First-principles data

Pb3CdSeTe3 in Pmmm, -2.4% uniaxial strain along [010]; GFN1-xTB (tight binding) (remark: without LO-TO splitting); highest optical phonon frequency at Γ 163 cm-1
RuAl2 in Fddd, no. 70; HSEsol; computed smallest direct gap 1.734 eV
Rb2Mn4O9 in P42/m, no. 84; PBE+U; cell length a 5.836 Å; unit-cell edge length c 14.54 Å
HfZr2CN2 in P-3m1; MACE-MPA-0 (machine-learned potential); average volume per atom 12.3 A^3/atom
Ge2ZrSnO6 in Fm-3m, no. 225; PBE; effective mass of electrons 0.31 m0
Fe13Pt3 in P4/mmm, no. 123; PBEsol; near-Fermi-level density of states (DOS, window half-width ≈ 0.4 eV) 0.852 states/eV per atom; spin polarisation near the Fermi level -36.37 %; maximum local spin moment 2.721 Bohr magnetons
Nb3AsP2 in Cm, no. 8, Cm order with 42% unlike pairs; PBE; near-Fermi-level density of states (DOS, window half-width ≈ 0.4 eV) 0.305 states/eV per atom
B3 aluminum antimonide, +3% biaxial strain in the (001) plane, other dimensions held; LDA; minimum optical phonon frequency ω_min at the Γ point (imaginary modes negative) 294.2 cm-1
ZnSn5O6 in Pm, no. 6, at 2.5 GPa; PBE+D3(BJ); average volume per atom 15.5 A^3/atom
MgZnAl4O8 in F-43m, no. 216; PBEsol; crystallographic density Dx 4.067 g/cm³; mean nearest-neighbor separation 1.923 Å; cell length a 8.102 Å; mean O-site bond distance (CN = 4) 1.927 Å
Y3O4Cl in P4/mmm, no. 123; PBEsol; heat of formation -3.35 eV atom⁻¹
K5NaSe3 in P-62m, no. 189; LDA; computed Eg 0.98 eV